Compound  Space group  Case  Theory  Remark  Result
cubic NiSi2  No. 225  +1% uniaxial deformation along [110]  DFT (PBEsol)  -  computed energy band gap 0.0 eV
tetragonal CaPb4Se5  No. 87  -  PET-OMat-S (machine-learned potential)  -  mean atomic volume 29 Å3/atom
tetragonal MgBe2ZnS4  No. 111  -  WC  -  computed direct band gap 3.099 eV
SrCdO2  R-3m  -  DFT (PBEsol)  doubtful  orientationally averaged effective hole mass (harmonic average) 0.978 m0